## a-S34Sb19Te47
r2SCAN+rVV10 results
remark: a learned potential made the glass; its conductivities tend to be high
minimum thermal conductivity at 300 K (Cahill-Pohl model): 0.24 W/mK
high-temperature amorphous limit of thermal conductivity (Cahill–Pohl): 0.24 W/mK
speed of sound (longitudinal): 2.18 km s⁻¹
shear wave speed: 1.11 km s⁻¹